Task: estimate the optB88-vdW//r2SCAN+rVV10 result for pentakis(dimethylamido)tantalum adsorbed on a full inhibitor layer of butanethiol (bound by BuSH → C4H9S* + ½ H2; 5.7 per nm²), less one molecule per cell, on clean Ru(0001) surface (slab cell with a surface area of 1.57 nm²) (remark: not checked against measurements).
Answer: molecular E_ads, negative for exothermic adsorption -0.97 eV

Q: What does one-shot HSE06 on r2SCAN+rVV10 orbitals and geometries give for a freestanding ZrO2 membrane with (100) faces and 8 cation layers, derived from the tetragonal P42/nmc polymorph (orientation given for a 3.6 × 3.6 × 5.2 Å bulk cell, each surface with 3 NH in place of 3 O per 37 Å²) (remark: not checked against measurements; it may have no barrier to the lower form; sensitive to the arrangement of H; only metastable; the k-mesh can miss a band edge)?
A: The χ (from bulk CBM, face with higher E_vac) is 0.63 eV and the electron affinity measured from the bulk E_C to the lower of the two surface vacuum levels is 0.55 eV.

Task: estimate the PBEsol result for the band of the symmetric C-H stretch of CH3 bonded to Si (8 modes per cell) on α-cristobalite SiO2(101) with 4.9 Si-CH3 per nm² (1.6 nm² cell) (remark: not checked against measurements; rough, from few k-points).
Answer: per-cell infrared absorption intensity summed over x and y in the surface plane 1.0 km/mol

Q: What does PBEsol + Boltzmann transport with a constant relaxation time give for ZrCo3B2 [R-3m] (DFT-r2SCAN optimised crystal structure) (remark: the same calculation in r2SCAN missed its lab check on Hall coefficients for a constant mean free path; so anisotropic that a polycrystal's value can lie far from the mean)?
A: The low-field ordinary Hall constant at 295 K for a field applied along the a direction (positive if hole-like) is 3.96 ×10⁻¹⁰ m³/C, the R_H (ordinary, B → 0, B ∥ c, T = 295 K, negative if electron-like) is -3.42 ×10⁻¹⁰ m³/C and the directional mean of the ordinary Hall coefficient for ω_cτ ≪ 1 at 295 K (R_H < 0 for electrons) is 1.50 ×10⁻¹⁰ m³/C.

Task: estimate the r2SCAN + T-matrix and Boltzmann transport result for a Fe dopant on a Ge site in zinc-blende GeSi (ordered approximant, 1×10²⁶ neutral defects/m³) (remark: this method missed its lab check; the real, disordered material conducts heat much less well).
Answer: avg. phonon-defect scattering rate (ΔM only, f = 0.5 THz) 0.00052 ns⁻¹, avg. phonon-defect scattering rate (ΔM only, f = 1 THz) 0.0087 ns⁻¹, avg. phonon-defect scattering rate (ΔM only, f = 1.5 THz) 0.049 ns⁻¹, avg. phonon-defect scattering rate (ΔM only, f = 2 THz) 0.20 ns⁻¹, avg. phonon-defect scattering rate (ΔM only, f = 3 THz) 2.6 ns⁻¹ and avg. phonon-defect scattering rate (ΔM only, f = 4 THz) 6.7 ns⁻¹

Q: What does ωB97M-V//ωB97X-D3(BJ) give for the gas-phase ion-pair formation e⁻ + ZrCp(NMe2)3 → Zr(NMe2)3⁺ + Cp⁻ + e⁻ (remark: not checked against measurements)?
A: The 0 K thermochemical limit for the reaction is 7.58 eV.

Q: What does HSE06 give for a Cu dopant on a Ba site in rhombohedral barium metatitanate [R3m] (remark: less sure for a partly filled d or f shell; the host's gap is unsure; this method missed its lab check)?
A: The (1+/0) charge transition level above the VBM is 1.36 eV, the (1+/0) charge transition level below the CBM is 2.93 eV, the (0/1-) charge transition level above the VBM is 2.68 eV and the (0/1-) charge transition level below the CBM is 1.61 eV.

Task: estimate the HSE06 result for H in place of O in the a-HfO2 stack between TaN(001) electrodes, with an added 4.8 O/nm² (d = 1.9 Å from the electrode's outermost plane, interface 1, 2 Hf + 1 Ta coordination, 8.0×10¹³ cm^-2) (remark: one site in one model; the defect moves or rebonds away from this site; not checked against measurements).
Answer: E_f(E_F,electrode) relative to molecular H2 and molecular O2 3.67 eV